Computed values

According to r²SCAN, an Ir_Si center in 3C-SiC (μ_tot(q = +1) = 0 μB, μ_tot(q = 0) = 1 μB) (remark: such barriers missed their lab check, and real ones can be far lower) has a classical electron capture barrier at charge +1 from the configuration coordinate diagram of 0.00 eV, an E_b (Marcus), electron capture, q = +1 of 0.00 eV, a classical hole trapping barrier from configuration-coordinate potential energy curves, defect charge 0 before capture of 1.66 eV and a hole capture barrier from Marcus theory (initial charge state 0) of 1.64 eV.